{"formula": "perovskite YGaO3", "xc": "HSE06", "dS/dΩ of the strongest Raman line with ω > 50 cm⁻¹ (HSE06) [10⁻⁹ per cm and steradian]": 16.5, "total Raman dS/dΩ (HSE06, non-LO modes with ω > 50 cm⁻¹) [10⁻⁹ per cm and steradian]": 113.9, "integrated intensity of the strongest Raman mode normalized to the total spectral area, calculated with HSE06 [%]": 14, "HSE06 maximum zone-center phonon frequency without the non-analytical term correction [cm⁻¹]": 684}
{"formula": "Ni2SiO4 spinel", "case": "temperature: 300", "xc": "HSE06", "relative weight of the four-phonon channel in the scattering of phonons that carry heat, from HSE06-based Boltzmann transport at room temperature [%]": 3.0, "cutoff MFP giving half of the total lattice thermal conductivity at room temperature by the BTE with the HSE06 hybrid functional [nm]": 115.9}